First-principles data

At the dielectric-dependent r²SCAN hybrid on r²SCAN geometries level, substitutional Cu on the Ga site at a perfect screw dislocation in GaAs (gallium arsenide) (F-43m) (Burgers vector 1/2⟨110⟩, line along ⟨110⟩, core structure: glide set, reconstructed with a double period, one defect per 16.0 Å of line) (remark: the same calculation in r2SCAN missed its lab check in Si) shows a binding energy to the dislocation (positive if they attract, Fermi level at mid-gap, charge 0 at the core and -2 in the bulk) of 0.67 eV. According to HSE06 on r²SCAN geometries, interstitial hafnium atom at a 90° Shockley partial dislocation in Si (Fd-3m) (Burgers vector 1/6⟨112⟩, line along ⟨110⟩, glide plane (111), core structure: glide set, with the single-period reconstruction, one defect per 15.4 Å of line) (remark: the same calculation in r2SCAN missed its lab check; the clean core has a lower form, which was corrected for) has a binding energy to the dislocation (positive if they attract, Fermi level 0.1 eV above the valence band) of 1.41 eV and a binding energy to the dislocation (positive if they attract, Fermi level 0.98 eV above the valence band) of 1.65 eV.